First-principles data

La3RhO6 (R-3) was studied in DFT-r2SCAN, where its electron mass (in the ab plane) equals 12 m_e and its electron mass (along c) equals 14 m_e.

Within DFT-r2SCAN, Ta2Rh2GaSb (I-42d) is found to have an electron mass (in the ab plane) of 0.27 m_e and an electron mass (along c) of 0.77 m_e.

cristobalite-like GeSe2 (I-42d) was studied in r2SCAN+rVV10, where its electron mass (in the ab plane) equals 0.73 m_e and its electron mass (along c) equals 0.55 m_e.

Within DFT-r2SCAN, NaCr3V2Se8 (C2/m) is found to have an electron mass (normal to the ab plane) of 0.72 m_e, an electron mass (along b) of 1.0 m_e and an electron mass (along a) of 1.2 m_e.

AgSO3F (P21) was studied in DFT-r2SCAN, where its electron mass (at 4° from a) equals 0.49 m_e, its electron mass (along b) equals 0.53 m_e and its electron mass (at 4° from the normal to the ab plane) equals 0.63 m_e.

triclinic C₁₈H₁₄O (P-1) was studied in r2SCAN+rVV10, where its electron mass (at 8° from the normal to the ac plane) equals 7.1 m_e, its electron mass (at 11° from c) equals 10 m_e and its electron mass (at 11° from the normal to the bc plane) equals 17 m_e.

Within DFT-r2SCAN, orthorhombic Fe₂₄LiK₆S₂₆Cl (Pmm2) is found to have an electron mass (along b) of 4.8 m_e and an electron mass (along a) of 6.2 m_e.

Within r2SCAN+rVV10, monoclinic In₂Na₂SeS₃ (C2) is found to have an electron mass (at 2° from the normal to the bc plane) of 0.28 m_e and an electron mass (across that direction) of 0.29 m_e.

Within r2SCAN+rVV10, Bi3ScS6 (R-3) is found to have an electron mass (in the ab plane) of 0.54 m_e and an electron mass (along c) of 0.64 m_e.

Within r2SCAN+rVV10, orthorhombic C₅H₈N₄O₂ (Pca2₁) is found to have an electron mass (along c) of 6.3 m_e and an electron mass (along a) of 16 m_e.

Within r2SCAN+rVV10, rhombohedral PuLa₃Cs₄S₈ (R-3m) is found to have an electron mass (in the ab plane) of 8.4 m_e.

Within DFT-r2SCAN, trigonal ZnMgSe₂ (P3m1) is found to have an electron mass (in the ab plane) of 0.14 m_e and an electron mass (along c) of 0.16 m_e.

orthorhombic dicalcium ferrite (Pbam) was studied in r2SCAN+U, where its electron mass (along c) equals 1.4 m_e, its electron mass (along b) equals 1.7 m_e and its electron mass (along a) equals 2.3 m_e.

SnSbSe (R-3m) was studied in r2SCAN+rVV10, where its electron mass (in the ab plane) equals 0.24 m_e and its electron mass (along c) equals 0.55 m_e.

Ho(TeO3)Cl (Pnma) was studied in DFT-r2SCAN, where its electron mass (along b) equals 0.90 m_e, its electron mass (along a) equals 5.6 m_e and its electron mass (along c) equals 8.5 m_e.

orthorhombic CuPb₃O₄ (Cmcm) was studied in r2SCAN+rVV10, where its electron mass (along a) equals 0.84 m_e, its electron mass (along c) equals 1.2 m_e and its electron mass (along b) equals 22 m_e.

Within DFT-r2SCAN, monoclinic Ba₂VO₇P (Cm) is found to have an electron mass (at 2° from the normal to the ab plane) of 3.3 m_e, an electron mass (along b) of 11 m_e and an electron mass (at 2° from a) of 19 m_e.

RbLiBi2Mo4O16 (C2/c) was studied in DFT-r2SCAN, where its electron mass (along a) equals 0.96 m_e and its electron mass (along b) equals 7.7 m_e.

orthorhombic BiLiO₂ (Ibam) was studied in r2SCAN+rVV10, where its electron mass (along c) equals 0.17 m_e and its electron mass (along a) equals 0.30 m_e.

Within r2SCAN+rVV10, orthorhombic InMgBr₃ (Pnma) is found to have an electron mass (along b) of 0.28 m_e, an electron mass (along a) of 0.48 m_e and an electron mass (along c) of 21 m_e.

Within DFT-r2SCAN, tetragonal DyNaO₂ (I4₁/amd) is found to have an electron mass (in the ab plane) of 0.45 m_e and an electron mass (along c) of 0.36 m_e.

PuClF (P-6m2) was studied in DFT-r2SCAN, where its electron mass (in the ab plane) equals 46 m_e and its electron mass (along c) equals 1.6 m_e.

Na2YHgF8 (P-1) was studied in DFT-r2SCAN, where its electron mass (along a) equals 22 m_e.

tetragonal AmFe₂RaO₅ (P4/nmm) was studied in r2SCAN+U, where its electron mass (in the ab plane) equals 0.84 m_e and its electron mass (along c) equals 0.48 m_e.